## OH-terminated amorphous HfO2 (6.7 OH nm⁻²), (cyclopentadienyl)tris(dimethylamido)hafnium adsorbed on a full inhibitor layer of pyrrole (bound by pyrrole + OH* → C4H4N* + H2O; 3.3 per nm²), less one molecule per cell,, 1.19 nm² cell
r2SCAN+rVV10 results
remark: one patch of a glass that a learned potential made
nearest-neighbour distance from the molecule's C to surface H: 2.08 angstrom
vertical position of the precursor's Hf atom relative to the topmost non-hydrogen atom of the unperturbed layer, positive above: 0.1 angstrom
net Bader charge of the adsorbed molecule: 0.00 e

## polar o-HfO2 with 6.25% of the cations replaced by In and 1.56% of the O sites left vacant as compensation, stress-free, one quasi-random Hf30In2O63 cell, single domain, axis 1 the long one and 3 along the polarization as counted from fluorite
r2SCAN+rVV10 results
remark: not checked against measurements
C11: 393 GPa
C22: 405 GPa
C33: 406 GPa
C23: 136 GPa
C13: 121 GPa
C12: 156 GPa

## TaCl5* → TaCl4* + Cl* on the N-terminated ε-TaN(10-11) surface
RPBE//rev-vdW-DF2 results
remark: this method puts whole depositions too far uphill
reaction energy at infinite separation of the adsorbed species: -1.73 eV

## Ni2Al3 (P-3m1), V_Al–C complex, the lowest of the inequivalent Al sites, C next to 4 Ni and 1 Al, including the vacancy's formation, C taken from CH4 with release of H2, removed Al referred to the pure element
r2SCAN+rVV10 on rescaled r2SCAN geometries results
remark: not checked against measurements
E_sol (no ZPE): 5.71 eV
solution energy including r2SCAN zero-point energy: 5.09 eV

## (001)-oriented polar orthorhombic HfO2 (space group Pca2_1) between short-circuited nitrogen-terminated MoN(0001) electrodes, 8 cation planes thick, NiAs-type MoN strained to fit the film, abrupt single-domain model, polarization counted from cubic fluorite, polarity named as it started, at the interface that the polarization points toward
r2SCAN+rVV10 results
remark: not checked against measurements; the electrode is strained by up to 5.7%; the film didn't stay uniform, so its phase and any polarization are only the starting ones; an electrode reconstructed; the film reconstructed here
area-normalised count of contacts from film hafnium to electrode molybdenum: 15.3 per nm²
shortest contact distance between film Hf and electrode Mo atoms: 2.98 angstrom
mean separation of film Hf and electrode Mo atoms in contact across the interface: 3.42 angstrom

## adsorbed Ru monomer on a pseudomorphic Co double layer on Cu(100)
transition-state theory on RPBE with PBEsol's prefactor results
remark: not checked against measurements; the added element's arrangement is assumed
k_hop per path along the easiest direction (T = 25 °C): 0.0056 s⁻¹
k_hop per path along the easiest direction (T = 100 °C): 5.2 s⁻¹
k_hop per path along the easiest direction (T = 250 °C): 12000 s⁻¹
k_hop per path along the easiest direction (T = 400 °C): 910000 s⁻¹

## perovskite SrTiO3 with 1 Sr replaced by La and 1 Ti by Al in a supercell of 4 formula units, lowest arrangement found, (110) film at 0% biaxial strain, space group P1, pseudocubic axes a ≤ b, single domain at 0 K and fixed strain
DFT (LDA) results
remark: the same calculation in r2SCAN+rVV10 missed its lab check; for one orientation of the dopants; seems to include a switch that may be irreversible; the cell is polar, so this may be a frozen ferroelectric's response; omits the quantum motion that keeps real SrTiO3 non-polar
secant permittivity along the film normal between ±1 MV/cm: 112
electric-field-induced polarisation at 1 MV/cm along the stiffer of the two film-normal directions: 6.91 μC cm⁻²
ESD (1 MV/cm, field normal to film, stiffer sense): 3.20 J/cm³

## low quartz (silica), oxygen-arsenic pair (O_i–As_Si), charge +1, C1 symmetry, local vibrational mode: the only one, in a phonon gap
PBEsol at r2SCAN's lattice results
remark: its lab check passed, but had no case like this
harm. freq.: 945 cm^-1

## dissociation step *Ti(NH3)Br3 → *TiBr3 + *NH3 on the (100) facet of TiN terminated by both N and Ti
optB88-vdW//rev-vdW-DF2 results
remark: the same calculation in rev-vdW-DF2 missed its lab check
activation energy (Ea) relative to the adsorbed reactant state: 0.65 eV

## zinc blende SiGe (F-43m), boron interstitial defect (B_i), an ordered alloy, net spin 1 μB at charge 0 and 0 μB at charge -1, in a metastable form at charge 0
DFT-r2SCAN results
remark: one charge is never the lowest (negative U); from an extrapolated curve; such barriers missed their lab check, and real ones can be far lower
classical e⁻ capture barrier (CCD curve crossing, q_initial = 0): 0.04 eV
Marcus barrier for electron capture in charge state 0: 0.05 eV
Eb,p (classical, CC diagram, q = -1 before capture): 0.00 eV
nonradiative hole capture barrier in the Marcus approximation, charge state -1 before capture: 0.00 eV

## the reaction CH3CH2CH2CH2* → CH3CH2CH2CH* + H* on Ru(10-15)
optB88-vdW//rev-vdW-DF2 results
remark: not checked against measurements
reaction energy at infinite separation of the adsorbed species: -0.14 eV

## gaseous MoOCl3, name: trichlorooxomolybdenum
ωB97M-V without VV10//ωB97X-D3(BJ) results
remark: not checked against measurements
isotropic static electronic polarizability: 12.9 Å3